First-principles data

formula  symmetry  theory  states at the Fermi level [per eV per atom]
Li2Pd3Al  P-3m1  r2SCAN  0.16
Mn2TiSb  Fm-3m  r2SCAN  0.31
La2SiAs  Cmcm  r2SCAN+rVV10  0.45
K4PaPu3S8  R-3m  r2SCAN+rVV10  0.64
SrMgIn6  Amm2  r2SCAN  0.48
YNi9In2  P4/mbm  r2SCAN  0.76
Mg2NiZn3  R-3m  r2SCAN  0.29
Ca3Cu4Sn7  C2/m  r2SCAN  0.28
ScPtGa5  P4/mmm  r2SCAN  0.33
Sc2CuGa2  P4/mbm  r2SCAN  0.60
BaCu5AuP2  P4/mmm  r2SCAN  0.22
HoRuB4  Pbam  r2SCAN  0.13
CaMgIn6  P4/mmm  r2SCAN  0.45
CuAuSb  P4/nmm  r2SCAN  0.39
Sc3CuGa3Ge2  P-62m  r2SCAN  0.39
Ni2SbAs  Pbcm  r2SCAN  0.46
La4AmN5  I4  r2SCAN  0.092
Ti2Ni2IrCuAl2  P-4m2  r2SCAN  0.59
Rh7Pt4Ga  P-1  r2SCAN  1.22
MnCoAs2  Pnnm  r2SCAN  0.35
Fe2Zn5  P4/mbm  r2SCAN  0.42
Ba2AuGa4Ge3  P-4m2  r2SCAN  0.35
Na6CdF12  R-3  r2SCAN  0.23
Ba3GaSn2O9  P-3m1  r2SCAN  0.41
KAm2F8  C2/m  r2SCAN  0.78
Nb4AuZnC2  P-6m2  r2SCAN  0.52
MnAgZn6  P4/mmm  r2SCAN  0.28
MnSAt  Pmmn  r2SCAN+rVV10  0.44
V4Cr2C3S3  C2/c  r2SCAN  0.15
YAuGeTe3  Cmcm  r2SCAN+rVV10  0.12
MnPdCu6  P-6m2  r2SCAN  0.36
AuAl  Pnma  r2SCAN  0.23